{"compound": "tetragonal HfCuGeO", "space_group": "P4/nmm, No. 129", "system": "ISPIN = 1", "method": "hybrid DFT (HSE06)", "formation energy per atom [eV per atom]": -1.35}
{"compound": "tetragonal Ba2AlRuO6", "space_group": "P4/mmm, No. 123", "method": "DFT (r2SCAN)", "formation energy per atom [eV per atom]": -2.52}
{"compound": "Cs2Tl3I5Br2", "space_group": "Pmmm", "method": "r2SCAN+rVV10", "formation energy per atom [eV per atom]": -1.02}
{"compound": "KSeH", "space_group": "P21/m", "method": "DFT (r2SCAN)", "formation energy per atom [eV per atom]": -0.83, "measured": "KSeH (R-3m): formation enthalpy = -35.9 kcal/mol (298 K)"}
{"compound": "hexagonal MnNiSi", "space_group": "P-62m, No. 189", "method": "r2SCAN+rVV10", "formation energy per atom [eV per atom]": -0.54}
{"compound": "BaAg2C4", "space_group": "P4/mmm", "method": "r2SCAN+rVV10", "formation energy per atom [eV per atom]": 0.54}
{"compound": "cubic K3HgCl3", "space_group": "Pm-3m, No. 221", "method": "r2SCAN+rVV10", "formation energy per atom [eV per atom]": -1.50}
{"compound": "DyPdAl", "space_group": "P-62m", "method": "DFT (PBE)", "formation energy per atom [eV per atom]": -0.87}
{"compound": "cubic perovskite CsYbF3", "method": "DFT (r2SCAN)", "formation energy per atom [eV per atom]": -3.59}
{"compound": "tetragonal CsCa2H5", "space_group": "I4/mcm, No. 140", "method": "DFT (r2SCAN)", "formation energy per atom [eV per atom]": -0.54}
{"compound": "monoclinic Rb2Na3IO6", "space_group": "C2/m, No. 12", "method": "r2SCAN+rVV10", "formation energy per atom [eV per atom]": -1.43}
{"compound": "tetragonal Cs3CoBr5", "space_group": "I4/mcm, No. 140", "method": "DFT (PBE)", "formation energy per atom [eV per atom]": -1.37}